Simulation summary

When RbY5Se8 in No. 12 is calculated with r²SCAN+rVV10, the mean atomic volume is 29.9 Å³ per atom.

When KEuBr3 in No. 148 is calculated with HSE06, the calculated minimum direct band gap is 3.30 eV.

We ran r²SCAN+rVV10 on C19H17NO3 in No. 2 and found that its N-site Vzz is -7.80 ×10²¹ V/m², its EFG asymmetry (N) is 0.40, its absolute value of eQV_zz/h at the nitrogen nucleus is 3.86 MHz and its highest-frequency N NQR line is 3.27 MHz.

When bismuth scandate in No. 62 is calculated with r²SCAN, the 6s orbital population per Bi atom (occupied states) is 1.8, the normalized first moment of the occupied Bi 6s projected density of states about the VBM is -8.11 eV, the 6p orbital population per Bi atom (occupied states) is 1.3, the normalized first moment of the occupied Bi 6p projected density of states about the VBM is -3.77 eV, the 3d orbital population per Sc atom (occupied states) is 1.2 and the normalized first moment of the occupied Sc 3d projected density of states about the VBM is -3.07 eV.